Computed values

We ran DFT (r2SCAN) on 1H-CaAlSi and found that its ΔHf is -0.45 eV/atom. We ran hybrid DFT (HSE06) on Sr3PbS4 (#47) and found that its ΔHf is -1.89 eV/atom. When NaGaS2 (#140) is calculated with DFT (r2SCAN), the ΔHf is -1.06 eV/atom. When As4Te3S3 (#4) is calculated with r2SCAN+rVV10, the ΔHf is -0.09 eV/atom. When Li5MgOF5 (#12) (without spin polarization) is calculated with r2SCAN+U, the ΔHf is -3.10 eV/atom. When MgTe3 (#229) is calculated with DFT (r2SCAN), the ΔHf is -0.40 eV/atom. When OsCu2Be3 (P-3m1) is calculated with DFT (r2SCAN), the ΔHf is -0.11 eV/atom. When K4TeO5 (#79) is calculated with DFT (r2SCAN), the ΔHf is -1.60 eV/atom. When TiNbSe4 (P2/m) is calculated with DFT (r2SCAN), the ΔHf is -1.12 eV/atom. When In4SiS4 (#9) is calculated with r2SCAN+rVV10, the ΔHf is -0.54 eV/atom. When CaPd2Zn3 (P6/mmm) is calculated with DFT (r2SCAN), the ΔHf is -0.60 eV/atom. We ran DFT (PBEsol) on ScMgPdAl (F-43m) and found that its ΔHf is -0.58 eV/atom. When ZnGe2As2S2 (P-3m1) is calculated with r2SCAN+rVV10, the ΔHf is -0.33 eV/atom. We ran DFT (PBEsol) on YBC (#63) and found that its ΔHf is -0.48 eV/atom. When Ba5O4(O2) (#8) is calculated with DFT (PBEsol), the ΔHf is -2.43 eV/atom. We ran DFT (r2SCAN) on K3Au2(CN)2 (C2/m) and found that its ΔHf is -0.32 eV/atom. When Cs2S2O5 (#15) is calculated with r2SCAN+rVV10, the ΔHf is -1.68 eV/atom. When Cs2S2O5 (phase not stated) is measured, the formation enthalpy is -1521 kJ/mol (298 K). We ran r2SCAN+rVV10 on AgSbP2S6 (#4) and found that its ΔHf is -0.29 eV/atom. We ran r2SCAN+rVV10 on Pb2GeCl6 (#14) and found that its ΔHf is -1.27 eV/atom. When trisodium phosphate (#121) is calculated with DFT (r2SCAN), the ΔHf is -2.32 eV/atom. Measurements on Na3PO4 (P-421c) find a formation enthalpy of -460 kcal/mol, or -2.49 eV/atom (298 K). When Sc2CuC (P63/mmc) is calculated with DFT (PBE), the ΔHf is -0.30 eV/atom. When Cs3SbSe4 (I-43m) is calculated with r2SCAN+rVV10, the ΔHf is -1.04 eV/atom. When SmSiBO5 (#144) is calculated with DFT (r2SCAN), the ΔHf is -3.22 eV/atom. When LuYPd2 (#225) is calculated with DFT (r2SCAN), the ΔHf is -0.91 eV/atom. We ran r2SCAN+rVV10 on Ra2Bi (#139) and found that its ΔHf is -0.86 eV/atom. We ran r2SCAN+rVV10 on WMoO6 (#146) and found that its ΔHf is -2.19 eV/atom. We ran DFT (r2SCAN) on LiSnBr3 (#161) and found that its ΔHf is -1.18 eV/atom. When Na3Ag3Sb2 (#166) is calculated with DFT (PBE), the ΔHf is -0.28 eV/atom. When CoSbSe (#31) is calculated with r2SCAN+rVV10, the ΔHf is -0.33 eV/atom. We ran DFT (PBEsol) on W4CrSiB2 (I4/mcm) and found that its ΔHf is -0.38 eV/atom. When Lu2SbI2 (#164) is calculated with r2SCAN+rVV10, the ΔHf is -1.32 eV/atom. When LiCaFeSb2 (#14) is calculated with DFT (r2SCAN), the ΔHf is -0.56 eV/atom.